DFT results

PET-MAD-S 1.6 (machine-learned potential) gives In3GaPSb3 in Pmm2, orthorhombic an atomic volume of 31 Å³/atom.
PBE+D3(BJ) gives BiTaTe4 in Pmn2_1, orthorhombic (-1.6% biaxial strain in the (001) plane) a unit-cell edge length a of 3.792 Å, a b-axis length of 7.346 Å, a c lattice constant of 12.88 Å, a density of 8.334 g/cc, an average nearest-neighbour interatomic distance of 2.817 Å and a distance from tellurium to the closest atom in its first coordination shell of 2.710 Å.
DFT-PBEsol predicts that lead hafnate in Amm2, orthorhombic (remark: doubtful: it includes the strain energy of another functional's geometry) has a ΔE relative to Pm-3m of -32.81 meV atom⁻¹.
r2SCAN+D4 gives CsNO in Amm2, orthorhombic an atomic volume of 21 Å³/atom.
PW91 gives Pd4Co2Si3 in Amm2, orthorhombic (spins ferromagnetic) a net spin moment of 0.1 μB per atom.
DFT-PBEsol predicts that PtCu4 in Immm, orthorhombic (+1.6% biaxial strain in the (001) plane) has a unit-cell edge length a of 2.707 Å, a b-axis length of 3.577 Å, a c lattice constant of 12.79 Å, a density of 12.05 g/cc, an average nearest-neighbour interatomic distance of 2.489 Å and a distance from platinum to the closest atom in its first coordination shell of 2.588 Å.
DFT-r2SCAN gives A15 V3Ge in Pm-3n, cubic (+3% uniaxial strain along [111], other dimensions held) an average DOS within approximately ±0.2 eV of the Fermi level of 1.368 states/eV per atom and a uniaxial stress (tension positive) of 7.619 GPa.
PET-MAD-S 1.6+D3(BJ) (machine-learned potential) predicts that HgZnBiI in P3m1, trigonal has an atomic volume of 35 Å³/atom.